compound & symmetry & system & experiment & method & remark & result \\
\hline
ZrSnS$_{2}$Se$_{2}$ & #10 & phosphorus on the selenium site, 1/8 substitution & - & r2SCAN+D3(BJ) & doubtful & density of states within about 0.4 eV of the Fermi level 0.195 states/eV per atom \\
Ge$_{3}$STe$_{2}$(010) surface & #8 & 6.1 Å thick film & - & DFT-PBEsol & - & electron affinity 4.29 eV \\
CuO & P42/mmc & (101) surface, 10.3 Å film & CuO (C2/c): work function 5.34 eV (photoelectric threshold of semiconductor, surface possibly not fully clean) & DFT (LDA) & - & work function 5.89 eV \\
Ga$_{8}$Te$_{3}$SeS$_{4}$ & - & sheet & - & HSE06@PBE & - & calculated band gap 1.93 eV \\
α-cristobalite silica(001) surface & - & 8.8 Å thick film & bulk SiO2 (phase not stated): band gap 9.0 eV (300 K) & DFT-HSE06 & - & calculated band gap 5.31 eV \\
W$_{2}$MoC$_{3}$ (tungsten molybdenum carbide) & #187 & - & - & revTPSS & - & density of states within about 0.4 eV of the Fermi level 0.175 states/eV per atom \\
Sb$_{2}$STe$_{2}$ & #160 & - & - & PBE+D3(BJ) & - & volume 28.4 Å³/atom \\
Ga$_{3}$Al$_{2}$As$_{4}$Sb(010) surface & #44 & 8.3 Å thick film & - & DFT-PBE & - & mean distance to the nearest neighbour 2.488 Å; distance between the film's outermost nuclei 7.014 Å; shortest distance between two atoms 2.451 Å \\